DFT results

MACE-MPA-0 (machine-learned potential) run on CaLa5(110) surface (P4/mmm), 5.1 Å film finished: E_surf = 0.58 J/m2
DFT-r2SCAN run on IrSrZn2(11-20) surface (R-3m), 10.7 Å film finished: E_surf = 1.16 J/m2
DFT-r2SCAN run on RhV(100) surface (Cmmm), 8.6 Å film finished: E_surf = 3.08 J/m2
EAM (force field) run on AgCu7 (I4/mmm), (100) surface, 9.1 Å film finished: E_surf = 1.25 J/m2
DFT-PBEsol run on SrRhAs (P213), (001) surface, 9.7 Å film finished: E_surf = 1.07 J/m2
DFT-HSE06 run on Cd3Zn2S5 (C2), (100) surface, 17.9 Å film finished: E_surf = 0.84 J/m2
DFT-HSE06 run on AgCu2Pt(110) surface (P4/mmm), 5.9 Å film (remark: doubtful: it includes the strain energy of another functional's geometry) finished: E_surf = 1.43 J/m2
DFT-HSE06 run on PtCu6 (R-3m), (10-11) surface, 10.4 Å film (remark: doubtful: it includes the strain energy of another functional's geometry) finished: E_surf = 1.48 J/m2
GAM run on Au3GaSn (P21/m), (001) surface, 8.6 Å film (remark: doubtful: it includes the strain energy of another functional's geometry) finished: E_surf = 0.37 J/m2
MS0 run on S3Sr4(10-11) surface (R-3m), 7.3 Å film (remark: doubtful: it includes the strain energy of another functional's geometry) finished: E_surf = 0.86 J/m2
r2SCAN+D4 run on AuKO2(100) surface (Cmcm), 4.3 Å film finished: E_surf = 0.25 J/m2
r2SCAN+D3(BJ) run on Hf4MoPd(110) surface (P4/mmm), 11.7 Å film finished: E_surf = 2.24 J/m2
DFT (LDA) run on ScCoC2 (P4/nmm), (100) surface, 5.0 Å film (remark: doubtful: it includes the strain energy of another functional's geometry) finished: E_surf = 2.92 J/m2
DFT-r2SCAN run on KHfO3 (C2/c), (110) surface, 7.7 Å film finished: E_surf = 0.35 J/m2
DFT-HSE06 run on CuNiZr4(101) surface (P4/mcc), 6.0 Å film (remark: doubtful: it includes the strain energy of another functional's geometry) finished: E_surf = 1.76 J/m2
HSEsol run on MnRhTe (F-43m), (110) surface, 6.4 Å film (remark: doubtful: it includes the strain energy of another functional's geometry) finished: E_surf = 1.07 J/m2